Mg2CdAs2 [P3m1, no. 156]
functional: r2SCAN+rVV10
electron effective mass for density of states calculations: 0.82 m_e
lightest principal electron mass: 0.21 m_e
m*e along the heaviest axis: 0.23 m_e
vertical energy gap from the conduction band edge to the next band up: 1.34 eV
hole DOS mass: 1.06 m_e
effective hole mass mh* along the direction of smallest mass: 0.18 m_e

dichromium trisulfide [R-3c, no. 167]
functional: r2SCAN+rVV10
electron effective mass for density of states calculations: 4.59 m_e
lightest principal electron mass: 1.04 m_e
m*e along the heaviest axis: 2.88 m_e
vertical energy gap from the conduction band edge to the next band up: 0.27 eV
hole DOS mass: 0.52 m_e
effective hole mass mh* along the direction of smallest mass: 0.67 m_e